CoAl5 (No. 10), (001)-plane biaxial strain: +2%, cell clamped out of plane by PET-OMat-S (machine-learned potential) → E_strain 7.134 meV per atom, avg. in-plane stress (+ = tension) 3.692 GPa